Task: estimate the r2SCAN+rVV10 result for polar orthorhombic (Pca21) Hf0.5Zr0.5O2 with Sr on 6.25% of the cation sites and compensating vacancies on 3.12% of the O sites ((001) film at -2% biaxial strain, one quasi-random Hf15Zr15Sr2O62 cell, lowest unconstrained path found for polarization reversal in 32 formula units) (remark: not checked against measurements; the path passes a structure below both polar states).
Answer: switching barrier 11.6 meV per formula unit

Q: What does LDA give for AlN (wurtzite), Li content 12.5% and Ta content 12.5% of cation sites (σ = 0, Al$_{36}$Li$_{6}$Ta$_{6}$N$_{48}$ SQS (one configuration), homogeneous P reversal, wurtzite → h-BN-like → inverted wurtzite) (remark: not checked against measurements)?
A: The switching barrier is 42.5 meV per formula unit, the energy of the reversed state relative to the start, with the dopants left in place is -37.1 meV per formula unit and the spontaneous polarization (half the charge switched along c) is 108.7 μC/cm².

Q: What does LDA give for Hf-doped wurtzite AlN with Hf on 6.25% of cation sites and charge-compensating vacancies on 2.08% of cation sites ((0001)-oriented film at -1% epitaxial strain, biaxial, one Al$_{44}$Hf$_{3}$N$_{48}$ special quasirandom structure, uniform switching through the hexagonal layered (h-BN-type) phase) (remark: not checked against measurements)?
A: The switching barrier is 396.2 meV per formula unit, the energy of the reversed state relative to the start, with the dopants left in place is 2.9 meV per formula unit and the spontaneous polarization (half the charge switched along c) is 134.3 μC/cm².

Task: estimate the PBEsol result for polar orthorhombic (Pca21) Hf0.5Zr0.5O2 with Y on 12.5% of the cation sites and compensating vacancies on 3.12% of the O sites ((001) film at +2% biaxial strain, one quasi-random Hf14Zr14Y4O62 cell, lowest unconstrained path found for polarization reversal in 32 formula units) (remark: not checked against measurements).
Answer: switching barrier 28.7 meV per formula unit

Q: What does HSE06 on r2SCAN+rVV10 geometries give for polar orthorhombic (Pca21) HfO2 with N on 3.12% of the anion sites and compensating vacancies on 1.56% of the O sites ((111) film at 0% biaxial strain, Hf32O61N2 cell, lowest unconstrained path found for polarization reversal in 32 formula units) (remark: not checked against measurements)?
A: The switching barrier is 60.3 meV per formula unit.

Q: What does PBEsol give for In-doped wurtzite ZnO with In on 8.33% of cation sites and charge-compensating vacancies on 4.17% of cation sites (σ = 0, Zn$_{42}$In$_{4}$O$_{48}$ SQS (one configuration), lowest path found for P reversal of 48 f.u., no constraint on the path) (remark: not checked against measurements)?
A: The switching barrier is 40.3 meV per formula unit.

Task: estimate the HSE06 on r2SCAN+rVV10 geometries result for AlN (wurtzite), Ca content 8.33% and Zr content 8.33% of cation sites ((0001) film, biaxial strain ε = +3%, one Al$_{40}$Ca$_{4}$Zr$_{4}$N$_{48}$ quasirandom cell, lowest-lying unconstrained +P to −P path found, 48 f.u.) (remark: not checked against measurements).
Answer: switching barrier 56.5 meV per formula unit

Q: What does HSE06 on r2SCAN+rVV10 geometries give for polar orthorhombic (Pca21) Hf$_{0.5}$Zr$_{0.5}$O$_{2}$ with Sc on 6.25% of the cation sites and H on 3.12% of the anion sites (unstressed, one Hf$_{15}$Zr$_{15}$Sc$_{2}$O$_{62}$H$_{2}$ SQS, uniform polarization inversion, SA-type oxygen displacement across the cation planes, Pbcm structure on the path) (remark: not checked against measurements)?
A: The switching barrier is 170.4 meV per formula unit.

Q: What does PBEsol give for wurtzite AlN with Mg on 8.33% of the cation sites and Zr on 8.33% of the cation sites ((0001) film at -3% biaxial strain, one quasi-random Al40Mg4Zr4N48 cell, uniform polarization reversal through the layered hexagonal structure) (remark: not checked against measurements)?
A: The switching barrier is 519.8 meV per formula unit, the energy of the reversed state relative to the start, with the dopants left in place is 6.7 meV per formula unit and the spontaneous polarization (half the charge switched along c) is 139.6 μC/cm².

Q: What does LDA give for polar orthorhombic (Pca21) ZrO2 with Zn on 3.12% of the cation sites and compensating vacancies on 1.56% of the O sites ((001) film at 0% biaxial strain, one quasi-random Zr31ZnO63 cell, uniform polarization reversal with the polar and spacer layers swapping roles) (remark: not checked against measurements)?
A: The switching barrier is 37.0 meV per formula unit, the energy of the reversed state relative to the start, with the dopants left in place is 20.1 meV per formula unit and the spontaneous polarization (half the charge switched along c) is 51.8 μC/cm².

Task: estimate the r2SCAN+rVV10 result for calcium-doped wurtzite ZnO (25% of cation sites) ((0001)-oriented film at -1% epitaxial strain, biaxial, one Zn$_{36}$Ca$_{12}$O$_{48}$ special quasirandom structure, uniform switching through the hexagonal layered (h-BN-type) phase) (remark: not checked against measurements).
Answer: switching barrier 169.7 meV per formula unit, energy of the reversed state relative to the start, with the dopants left in place 5.6 meV per formula unit and spontaneous polarization (half the charge switched along c) 75.3 μC/cm²

Task: estimate the r2SCAN+rVV10 result for polar orthorhombic (Pca21) HfO2 with La on 12.5% of the cation sites and compensating vacancies on 3.12% of the O sites, with the dopants clustered on neighbouring sites (stress-free, Hf28La4O62 cell, uniform polarization reversal through the tetragonal structure) (remark: not checked against measurements; the polar phase is strongly distorted).
Answer: switching barrier 16.5 meV per formula unit, energy of the reversed state relative to the start, with the dopants left in place 0.2 meV per formula unit and spontaneous polarization (half the charge switched along c) 38.9 μC/cm²

Task: estimate the LDA result for polar orthorhombic HfO$_{2}$ (space group Pca2_1) with 6.25% of the cations replaced by Al and 6.25% by Nb (uniform switching through the tetragonal structure, (001) film, ε$_{biax}$ = -2%, one quasirandom Hf$_{28}$Al$_{2}$Nb$_{2}$O$_{64}$ cell) (remark: not checked against measurements; the tetragonal structure is distorted).
Answer: switching barrier 74.8 meV per formula unit, energy of the reversed state relative to the start, with the dopants left in place 2.6 meV per formula unit and spontaneous polarization (half the charge switched along c) 59.6 μC/cm²

Task: estimate the r2SCAN+rVV10 result for polar orthorhombic (Pca21) ZrO$_{2}$ with La on 3.12% of the cation sites and Cl on 1.56% of the anion sites (σ = 0, Zr$_{31}$LaO$_{63}$Cl SQS (one configuration), lowest path found for P reversal of 32 f.u., no constraint on the path) (remark: not checked against measurements; the saddle is unconfirmed).
Answer: switching barrier 49.0 meV per formula unit

Task: estimate the PBEsol result for polar orthorhombic (Pca21) Hf0.25Zr0.75O2 with Sc on 12.5% of the cation sites and compensating vacancies on 3.12% of the O sites (stress-free, one quasi-random Zr21Hf7Sc4O62 cell, lowest unconstrained path found for polarization reversal in 32 formula units) (remark: not checked against measurements; its saddle is one of uniform reversal).
Answer: switching barrier 11.7 meV per formula unit

Q: What does r2SCAN give for AlN (wurtzite), Zn content 16.7% and Zr content 16.7% of cation sites ((0001) film, biaxial strain ε = -2%, one Al$_{32}$Zn$_{8}$Zr$_{8}$N$_{48}$ quasirandom cell, lowest-lying unconstrained +P to −P path found, 48 f.u.) (remark: not checked against measurements)?
A: The switching barrier is 65.9 meV per formula unit.

Task: estimate the r2SCAN result for polar orthorhombic Hf$_{0.5}$Zr$_{0.5}$O$_{2}$ (space group Pca2_1) with 3.12% of the cations replaced by Sr and 3.12% by W (unstressed, one Hf$_{15}$Zr$_{15}$SrWO$_{64}$ SQS, uniform polarization inversion, SA-type oxygen displacement across the cation planes, Pbcm structure on the path) (remark: not checked against measurements).
Answer: switching barrier 154.4 meV per formula unit, energy of the reversed state relative to the start, with the dopants left in place 2.6 meV per formula unit and spontaneous polarization (half the charge switched along c) 69.7 μC/cm²

Task: estimate the HSE06 on r2SCAN+rVV10 geometries result for polar orthorhombic (Pca21) Hf0.5Zr0.5O2 with Ba on 3.12% of the cation sites and compensating vacancies on 1.56% of the O sites ((001) film at +3% biaxial strain, one quasi-random Zr16Hf15BaO63 cell, lowest unconstrained path found for polarization reversal in 32 formula units) (remark: not checked against measurements).
Answer: switching barrier 45.5 meV per formula unit

Q: What does r2SCAN+rVV10 give for AlN (wurtzite), Be content 8.33% and Hf content 8.33% of cation sites (σ = 0, Al$_{40}$Be$_{4}$Hf$_{4}$N$_{48}$ SQS (one configuration), lowest path found for P reversal of 48 f.u., no constraint on the path) (remark: not checked against measurements)?
A: The switching barrier is 74.3 meV per formula unit.

Q: What does r2SCAN give for calcium-doped wurtzite ZnO (8.33% of cation sites) ((0001)-oriented film at -1% epitaxial strain, biaxial, one Zn$_{44}$Ca$_{4}$O$_{48}$ special quasirandom structure, uniform switching through the hexagonal layered (h-BN-type) phase) (remark: not checked against measurements)?
A: The switching barrier is 265.8 meV per formula unit, the energy of the reversed state relative to the start, with the dopants left in place is 0.1 meV per formula unit and the spontaneous polarization (half the charge switched along c) is 84.8 μC/cm².

Task: estimate the PBEsol result for polar o-HfO$_{2}$ with 6.25% of the cations replaced by Lu and 1.56% of the O sites left vacant as compensation ((111) film, biaxial strain ε = +2%, one Hf$_{30}$Lu$_{2}$O$_{63}$ quasirandom cell, lowest-lying unconstrained +P to −P path found, 32 f.u.) (remark: not checked against measurements; the path passes a structure below both polar states).
Answer: switching barrier 22.1 meV per formula unit

Task: estimate the r2SCAN+rVV10 result for Al$_{0.67}$Sc$_{0.33}$N (wurtzite), Ca content 8.33% and Ti content 8.33% of cation sites (σ = 0, Al$_{24}$Sc$_{16}$Ti$_{4}$Ca$_{4}$N$_{48}$ SQS (one configuration), homogeneous P reversal, wurtzite → h-BN-like → inverted wurtzite) (remark: not checked against measurements).
Answer: switching barrier 58.3 meV per formula unit, energy of the reversed state relative to the start, with the dopants left in place 20.9 meV per formula unit and spontaneous polarization (half the charge switched along c) 97.2 μC/cm²

Q: What does LDA give for polar orthorhombic Hf$_{0.5}$Zr$_{0.5}$O$_{2}$ (space group Pca2_1) with 6.25% of the cations replaced by Y and 6.25% by P (unstressed, one Hf$_{14}$Zr$_{14}$Y$_{2}$P$_{2}$O$_{64}$ SQS, uniform polarization inversion, SA-type oxygen displacement across the cation planes, Pbcm structure on the path) (remark: not checked against measurements)?
A: The switching barrier is 139.5 meV per formula unit, the energy of the reversed state relative to the start, with the dopants left in place is 11.0 meV per formula unit and the spontaneous polarization (half the charge switched along c) is 78.5 μC/cm².

Q: What does r2SCAN give for AlN (wurtzite), Zn content 16.7% and Si content 16.7% of cation sites ((0001)-oriented film at +3% epitaxial strain, biaxial, one Al$_{32}$Zn$_{8}$Si$_{8}$N$_{48}$ special quasirandom structure, uniform switching through the hexagonal layered (h-BN-type) phase) (remark: not checked against measurements)?
A: The switching barrier is 328.2 meV per formula unit, the energy of the reversed state relative to the start, with the dopants left in place is -0.1 meV per formula unit and the spontaneous polarization (half the charge switched along c) is 125.2 μC/cm².

Task: estimate the r2SCAN+rVV10 result for polar orthorhombic (Pca21) ZrO2 with Ta on 6.25% of the cation sites and N on 3.12% of the anion sites (stress-free, one quasi-random Zr30Ta2O62N2 cell, uniform polarization reversal through the tetragonal structure) (remark: not checked against measurements).
Answer: switching barrier 42.9 meV per formula unit, energy of the reversed state relative to the start, with the dopants left in place 1.0 meV per formula unit and spontaneous polarization (half the charge switched along c) 53.2 μC/cm²

Task: estimate the PBEsol result for polar o-HfO$_{2}$ with 6.25% of the cations replaced by Y and 1.56% of the O sites left vacant as compensation (uniform switching through the tetragonal structure, (001) film, ε$_{biax}$ = +1%, one quasirandom Hf$_{30}$Y$_{2}$O$_{63}$ cell) (remark: not checked against measurements; the tetragonal structure is no minimum here, so the path may pass by others).
Answer: switching barrier 66.9 meV per formula unit, energy of the reversed state relative to the start, with the dopants left in place 14.9 meV per formula unit and spontaneous polarization (half the charge switched along c) 46.6 μC/cm²

Task: estimate the PBEsol result for polar o-Hf$_{0.5}$Zr$_{0.5}$O$_{2}$ with 12.5% of the cations replaced by Tb and 3.12% of the O sites left vacant as compensation (unstressed, one Hf$_{14}$Zr$_{14}$Tb$_{4}$O$_{62}$ SQS, uniform polarization inversion, SA-type oxygen displacement across the cation planes, Pbcm structure on the path) (remark: not checked against measurements).
Answer: switching barrier 162.5 meV per formula unit, energy of the reversed state relative to the start, with the dopants left in place 23.0 meV per formula unit and spontaneous polarization (half the charge switched along c) 70.0 μC/cm²

Q: What does r2SCAN give for polar orthorhombic (Pca21) ZrO$_{2}$ with Sc on 6.25% of the cation sites and H on 3.12% of the anion sites (σ = 0, Zr$_{30}$Sc$_{2}$O$_{62}$H$_{2}$ SQS (one configuration), lowest path found for P reversal of 32 f.u., no constraint on the path) (remark: not checked against measurements; its saddle is one of uniform reversal)?
A: The switching barrier is 39.5 meV per formula unit.

Q: What does r2SCAN give for polar orthorhombic HfO$_{2}$ (space group Pca2_1) with 3.12% of the cations replaced by Ca and 6.25% by Ta (unstressed, one Hf$_{29}$Ta$_{2}$CaO$_{64}$ SQS, uniform polarization inversion, SA-type oxygen displacement across the cation planes, Pbcm structure on the path) (remark: not checked against measurements)?
A: The switching barrier is 176.3 meV per formula unit, the energy of the reversed state relative to the start, with the dopants left in place is -0.2 meV per formula unit and the spontaneous polarization (half the charge switched along c) is 69.3 μC/cm².

Task: estimate the PBEsol result for polar o-HfO$_{2}$ with 6.25% of the cations replaced by In and 1.56% of the O sites left vacant as compensation ((001) film, -2% biaxial strain, Hf$_{30}$In$_{2}$O$_{63}$ SQS cell, homogeneous polarization switching with polar and spacer layers interchanged) (remark: not checked against measurements).
Answer: switching barrier 64.9 meV per formula unit, energy of the reversed state relative to the start, with the dopants left in place 13.5 meV per formula unit and spontaneous polarization (half the charge switched along c) 55.9 μC/cm²

Task: estimate the LDA result for Ce-doped wurtzite Zn$_{0.67}$Mg$_{0.33}$O with Ce on 4.17% of cation sites and charge-compensating vacancies on 4.17% of cation sites (σ = 0, Zn$_{28}$Mg$_{16}$Ce$_{2}$O$_{48}$ SQS (one configuration), homogeneous P reversal, wurtzite → h-BN-like → inverted wurtzite) (remark: not checked against measurements).
Answer: switching barrier 37.2 meV per formula unit, energy of the reversed state relative to the start, with the dopants left in place -7.9 meV per formula unit and spontaneous polarization (half the charge switched along c) 72.3 μC/cm²

Task: estimate the r2SCAN result for polar o-Hf$_{0.75}$Zr$_{0.25}$O$_{2}$ with 6.25% of the cations replaced by Ca and 3.12% of the O sites left vacant as compensation (σ = 0, Hf$_{23}$Zr$_{7}$Ca$_{2}$O$_{62}$ SQS (one configuration), homogeneous P reversal through P4_2/nmc) (remark: not checked against measurements; the tetragonal structure is distorted).
Answer: switching barrier 51.2 meV per formula unit, energy of the reversed state relative to the start, with the dopants left in place 38.7 meV per formula unit and spontaneous polarization (half the charge switched along c) 43.3 μC/cm²